decomposition of adsorbed SiH₂CH₃ to adsorbed CH₃ and adsorbed SiH₂ on the Ru(0001) surface was studied in harmonic transition-state theory on r²SCAN+rVV10//rev-vdW-DF2 (remark: the same calculation in rev-vdW-DF2 missed its lab check on barriers; the barrier may be far too high, as the path may not begin at the reactant's lowest pose), where its log₁₀(k_−1/s⁻¹), reverse step, per site with θ = 1 for each reacting adsorbate, T = 300 °C equals 6.1.
gaseous ZnFCl (name: chlorofluorozinc) was studied in ωB97M-V//ωB97X-D3(BJ) (remark: not checked against measurements), where its adiabatic ionization energy equals 12.01 eV, its VEA equals 0.18 eV, its adiabatic electron affinity Eea equals 1.01 eV and its anion VDE equals 2.25 eV.
Within B2GP-PLYP-D3(BJ)//ωB97X-D3(BJ), gaseous Ru(CO)4(PH3) (name: tetracarbonyl(phosphine)ruthenium) (remark: not checked against measurements) is found to have a VIE of 8.17 eV and an adiabatic ionization energy of 7.32 eV.
The step running along the [11̄1] direction on the (110) facet of MoSi₂ (C11b structure, unreconstructed, one layer high, from the vicinal (4 3 -1) surface with terraces 13.7 Å wide, second lowest-energy edge termination in PBEsol at midway chemical potentials, whose least coordinated atom is Si with 5 neighbours, with 1 more Si atom per period than the crystal and its terraces would have) was studied in r²SCAN+rVV10 on rescaled PBEsol geometries (remark: this method missed its lab check), where its formation energy per step period at the center of the chemical potential range bounded by the pure elements equals 859 meV, its formation energy per unit length of step edge (chemical potentials centered between the pure-element bounds) equals 190.4 meV/Å, its step formation energy per period in the Mo-rich limit (μ_Mo of pure Mo) equals 1227 meV and its step formation energy per period in the Si-rich limit (μ_Si of pure Si) equals 492 meV.
Within PBE0-D3(BJ)//ωB97X-D3(BJ), gaseous SnH3Me (name: trihydrido(methyl)tin) (remark: not checked against measurements) is found to have a VIE of 10.50 eV and an adiabatic ionization energy of 9.41 eV.
Within r2SCAN meta-GGA, an In atom (neighbours O at 2.09, 2.12, 2.14, 2.24, 2.28 and 2.60 Å; nearest metal Zn at 3.12 Å) in InGaZnO₄ in the amorphous phase (pristine structure from quench run 2) (remark: not checked against measurements; a learned potential made the glass) is found to have an initial-state In 1s core-level shift (CLS) from the mean In binding energy in the defect-free film of -0.19 eV.
The (Cᵢ + Fᵢ) complex in 4H-SiC (4H polytype, charge -2, spin 1/2, about Cs symmetry, nucleus: Si with 4 C at 1.84 to 1.89 Å, 4.39 Å from the atom with the most spin, mean of 2 alike) was studied in HSE06 hybrid DFT, where its N↑ − N↓ in the atom's Voronoi cell equals 0.014 electrons, its local s-channel spin population (PAW-sphere projection) equals 0.003 electrons, its atomic p spin population ρp (PAW sphere) equals 0.005 electrons and its d-projected spin magnetization within the atom's PAW sphere equals 0.001 electrons.
Within transition-state theory on optB88-vdW//r²SCAN+rVV10, the reaction [C4H10O3P]* + Mo(cht)(CO)3 → [C4H10O3P]Mo(cht)(CO)2* + CO (Mo(cht)(CO)3 = tricarbonyl(cycloheptatriene)molybdenum) at a full inhibitor layer of butylphosphonic acid (bound by BuPO3H2 + OH* → PC4H10O3* + H2O; 3.4 per nm²) on amorphous SiO₂ with 4.1 OH per 100 Å² of surface (10 Pa gas pressure, 1.45 nm² cell) (remark: not checked against measurements; a spectator ligand has slipped on or left its metal; an unconfirmed saddle; one patch of a glass that a learned potential made; the separated products may be too high; the slab has a lower form; with estimated vibrations) is found to have a log10 of net reaction events per site per second at 150 °C, disregarding competing reactions of -12.7, a log10 of net reaction events per site per second at 250 °C, disregarding competing reactions of -10.2 and a log10 of net reaction events per site per second at 350 °C, disregarding competing reactions of -8.6.
Within r2SCAN meta-GGA, P at the coincidence boundary between Mo (110) and 3C-SiC (111) terminated by Si (substituting on the most compressed Mo site, one solute atom per 0.84 nm², matched at 6:5 surface cells, rotated by 19.5°, SiC strained by 2.3% and 0.2%) (remark: not checked against measurements; an idealized interface, with no sites tried inside the SiC) is found to have a segregation energy relative to a substitutional site in bulk Mo (negative = favorable segregation) of -0.44 eV.
An O atom (neighbours Zn at 1.91 Å (which has 4 O), Zn at 2.01 Å (3 O), Zn at 2.05 Å (4 O), Zn at 2.19 Å (4 O); 3.65 Å from the defect) at an O vacancy holding one H (charge 0; as H on metal; the missing O was bonded to 2 Ga and 2 Zn; nearest metals Ga at 1.8 Å, Zn at 2.6 Å, Zn at 2.8 Å, Zn at 3.3 Å and Ga at 3.4 Å) in amorphous Ga-Zn mixed oxide with a molar Ga-to-Zn ratio of 1:2 was studied in HSE06 on r²SCAN geometries (remark: a learned potential made the glass; this form is never the stable one in HSE06), where its l = 0 component of the spin population in the atom's PAW augmentation sphere equals 0.006 electrons and its p-electron spin moment of the atom within its PAW sphere equals 0.066 electrons.
a free-standing (100) film of 8 cation layers cut from anatase (I41/amd) TiO2 (2×1 cell, with 4 H2O taken up on each face per 72 Å² cell) was studied in r²SCAN+rVV10 (remark: not checked against measurements; these methods wrongly put other TiO2 phases below rutile), where its energy relative to bulk rutile (P42/mnm) and isolated H₂O at 0 K equals -9.5 meV per cation and its bulk energy of the corresponding polymorph with respect to rutile (P42/mnm) equals -4.3 meV per cation.
Within r²SCAN+rVV10, monoclinic (P21/c) HfO2 with Ce on 6.25% of the cation sites (clamped to the polar phase's (111) plane at -2% biaxial strain, in its own lowest orientation, one quasi-random Hf30Ce2O64 cell) (remark: the monoclinic phase is strongly distorted) is found to have a crystal volume per cation-sublattice site of 34.53 Å3 and an average in-plane stress (positive = tensile, negative = compressive) of -3.5 GPa.
the reaction ZrCp2* → Zr(cyclo[CCHCHCHCH])(Cp)* + H* on Si-terminated ZrSi2(021) (axes c < a < b) was studied in optB88-vdW//rev-vdW-DF2 (remark: this method puts whole depositions too far uphill), where its reaction energy at infinite separation of the adsorbed species equals -1.15 eV.
Within optB88-vdW//rev-vdW-DF2, the dissociation of adsorbed Rh(C₂H₅)F into adsorbed Rh(C₂H₅) and F on the Al/Rh-terminated RhAl(110) surface (remark: this method puts whole depositions too far uphill) is found to have a reaction energy at infinite separation of the adsorbed species of -0.31 eV.
The reaction O-H* + Hf(NMe2)4 → O-Hf(NMe2)3* + HNMe2 (first ligand exchange) on TiN(111), with a full layer of O in the places of the next N, and H on one O in three (surface cell area 0.93 nm²) was studied in r²SCAN+rVV10 (remark: not checked against measurements; includes a rearrangement after desorption; other bonds change too), where its desorption energy of the gaseous product equals -0.15 eV.
Within binary-encounter-Bethe (BEB) theory on Hartree-Fock orbitals with an ωB97M-V threshold, gaseous IrF3Cl (name: chlorotrifluoroiridium) (remark: not checked against measurements; Hartree-Fock's electronic state may differ from DFT's) is found to have a peak total electron-impact ionisation cross-section of 9.34 Å² and an E(σ_max) for electron-impact ionization of 102 eV.